Ba2Mg3Pt2 (C2/m) / DFT-r2SCAN / field gradient Vzz (Pt) 19.0 ×10²¹ V/m² / field gradient's asymmetry (Pt) 0.65
CoCuAs (P4/nmm) / r2SCAN with spin–orbit coupling / magnetic anisotropy constant -0.41 MJ/m³
Fm-3m MgO(100)/I-43d Bi4Ge3O12(110) heterostructure / r2SCAN+rVV10 with HSE06 band edges (remark: this method missed its lab check) / conduction offset (film less substrate) 2.03 eV
β-gallium sesquioxide (C2/m), Pd interstitial (Pd(i)), at the defect's most favorable μ limit / r2SCAN with HSE06 band edges (remark: further charges may be stable) / formation energy with Fermi level at valence band top (charge +3) -1.32 eV / formation energy with Fermi level at valence band top (charge +2) -0.45 eV
GaAs0.9375P0.0625/In0.4375Al0.4375Ga0.125P on GaAs(001) / HSE06 with spin–orbit coupling / electron barrier from the first layer into the second 0.190 eV
P3121 GeO2(10-11) on a P42/mnm TiO2(100) substrate / r2SCAN+rVV10 / work of separation 1.16 J/m² / interface dipole -0.17 eV
Sr2Cu2TeO6Br2 (P21/c) / DFT-r2SCAN / slowest magnon speed 0.19 km/s
barium metaniobate (BaNb2O6) (Pbam), Nb self-interstitial (Nb(i)), at the defect's most favorable μ limit / r2SCAN with HSE06 band edges (remark: further charges may be stable) / formation energy with Fermi level at valence band top (charge +5) -13.96 eV / formation energy with Fermi level at valence band top (charge +4) -10.87 eV / formation energy with Fermi level at valence band top (charge +3) -7.88 eV / formation energy with Fermi level at valence band top (charge +2) -4.58 eV / formation energy with Fermi level at valence band top (charge +1) -0.93 eV